DFT-HSE06 run on missing O atom with N added, near the boundary of amorphous HfO2 on amorphous InGaZn4O7, z = 2.7 Å into amorphous InGaZn4O7, with z = 0 at interface 1 (remark: one site in one model; shallow levels aren't counted; includes a wider rearrangement of the stack) finished: lowest-formation-energy charge state with the Fermi level at the valence band edge of amorphous InGaZn4O7 = 3 e, stable charge state with the Fermi level at the conduction band minimum of a-InGaZn4O7 = -1 e
DFT-HSE06 run on substitutional N on an O site near the amorphous Al2O3/amorphous InGaZn4O7 interface, z = 6.4 Å into amorphous InGaZn4O7, with z = 0 at interface 1 (remark: one site in one model; shallow levels aren't counted; includes a wider rearrangement of the stack) finished: lowest-formation-energy charge state with the Fermi level at the valence band edge of amorphous InGaZn4O7 = 3 e, stable charge state with the Fermi level at the conduction band minimum of a-InGaZn4O7 = -1 e